GaInNb [#63] by DFT (r2SCAN) -> density 8.359 g/cm³, mean distance to the nearest neighbour 2.751 Å, lattice constant a 4.018 Å, lattice constant b 14.18 Å, lattice constant c 3.868 Å, mean distance from the Ga site to its 12 nearest neighbours 2.956 Å
Mg2O3Zn [#139], at p = 8 GPa by DFT (r2SCAN) -> mean lattice thermal conductivity at 300 K 30.47 W/(m K), lattice thermal conductivity across the c axis at 300 K 34.69 W/(m K), mean lattice thermal conductivity at 300 K with a single isotope of each element 31.90 W/(m K)